Calculated properties

Compound	Method	Remark	Log10 of an upper bound on the rate constant in cm³ molecule⁻¹ s⁻¹ (100 °C, high-pressure limit)	Log10 of an upper bound on the rate constant in cm³ molecule⁻¹ s⁻¹ (200 °C, high-pressure limit)	Log10 of an upper bound on the rate constant in cm³ molecule⁻¹ s⁻¹ (300 °C, high-pressure limit)	Log10 of an upper bound on the rate constant in cm³ molecule⁻¹ s⁻¹ (400 °C, high-pressure limit)
gas-phase ligand exchange Al(CH3CH(CH3)O)(CH3)2 + In(CH3)3 → Al(CH3)3 + In(CH3CH(CH3)O)(CH3)2	collision-limit rate theory on PW6B95-D3(BJ)//ωB97X-D3(BJ)	not checked against measurements; no saddle was found, and the real rate may be far lower	-20.8	-18.5	-17.1	-16.0
the gas-phase ligand exchange ScCp2Cl + Al(CH3)3 → Sc(CH3)CpCl + Al(CH3)2Cp	collision-limit rate theory on r2SCAN-D4//ωB97X-D3(BJ)	not checked against measurements; no saddle was found, and the real rate may be far lower	-28.6	-24.3	-21.5	-19.5
gas-phase ligand exchange TiHCpCl2 + BH3 → TiH2CpCl + BH2Cl	collision-limit rate theory on ωB97M-V//ωB97X-D3(BJ)	not checked against measurements; no saddle was found, and the real rate may be far lower; the pair may be trapped as a complex	-20.5	-17.9	-16.2	-14.9
homogeneous gas reaction in which TaHF₄ and BH₃ swap ligands to yield TaH₂F₃ and BH₂F	collision-limit rate theory on ωB97M-V//ωB97X-D3(BJ)	not checked against measurements; no saddle was found, and the real rate may be far lower; the pair may be trapped as a complex	-13.7	-12.6	-11.9	-11.4
homogeneous gas reaction in which TiH₂Br₂ and BH₃ swap ligands to yield TiH₃Br and BH₂Br	collision-limit rate theory on CCSD(T)//ωB97X-D3(BJ)	not checked against measurements; no saddle was found, and the real rate may be far lower; the pair may be trapped as a complex	-26.9	-23.0	-20.5	-18.7
homogeneous gas reaction in which In(C₂H₅)₂Cl and Zn(C₂H₅)₂ swap ligands to yield In(C₂H₅)₃ and Zn(C₂H₅)Cl	collision-limit rate theory on PW6B95-D3(BJ)//ωB97X-D3(BJ)	not checked against measurements; no saddle was found, and the real rate may be far lower	-11.5	-11.3	-11.1	-11.0
formation of NiH(SiCl₃)(CO)₃ from Ni(CO)₃ and SiHCl₃ by gas-phase oxidative addition	collision-limit rate theory on PBE0-D3(BJ)//ωB97X-D3(BJ)	the same calculation in ωB97M-V missed its lab check on rates; no saddle was found, and the real rate may be far lower; may be far slower at low pressure; the bond is only partly broken in the product	-10.9	-11.6	-12.1	-12.4
homogeneous gas reaction in which ScCl₃ and GeH₄ swap ligands to yield ScHCl₂ and GeH₃Cl	collision-limit rate theory on PBE0-D3(BJ)//ωB97X-D3(BJ)	not checked against measurements; no saddle was found, and the real rate may be far lower	-29.9	-25.2	-22.1	-19.9